First-principles data

1. SF6 adsorbed on hydroxylated wurtzite ZnO(0001), with 5.6 bridging OH per nm², coverage 0.92 per nm², intact: r2SCAN+rVV10 (remark: the slab has an unscreened polarization field) surface deformation energy 0.00 eV, distortion energy of the adsorbate, E_dist,ads 0.00 eV, E_int between the deformed adsorbate and surface -0.35 eV, adsorption energy contribution from nonlocal vdW correlation -0.24 eV
2. amorphous indium zinc oxide with an atomic In:Zn ratio of 1:5, In atom (bonded to 5 O at 2.10 to 2.21 Å), non-defective cell, melt-quench realization 4: HSE06 on r2SCAN geometries (remark: such values missed their lab check, which had only other elements; a learned potential made the glass) ¹¹⁵In nuclear quadrupole coupling constant (C_Q) 279 MHz
3. monoclinic HfO2(001) after fluorination, with 7.6 F atoms/nm² in bridge sites, surface O atom (bonded to 2 Hf, and to B of the adsorbate; 0.1 Å below the adsorbate-free surface's top heavy atom) beside intact adsorbed BCl3, adsorbed at an areal density of 0.95/nm²: PBEsol ΔSCF on r2SCAN+rVV10 geometries (remark: its lab check passed, but had no case like this; one of several forms of this termination; the surface is metastable, as it has a lower form; partly dissociated, with a bond stretched by over 18%) O 1s BE (vs. E_vac of the adsorbate-free surface, one-point calibration to experiment) 537.23 eV, O 1s BE shift from the substrate signal 0.72 eV
4. vitreous La2Hf2O7, reaction La-O + HCl → La-Cl + H-O of one molecule with one La-O bond, average of 2 typical bonds: r2SCAN+rVV10 (remark: this method missed its lab check on reaction energies; a learned potential made the glass; the search is unsure in glasses with a metal; at some sites the attacked bond doesn't fully break; at some sites it includes a lasting rearrangement of the glass) ΔE_rxn (vs. free molecule + empty glass, negative = favourable) -0.70 eV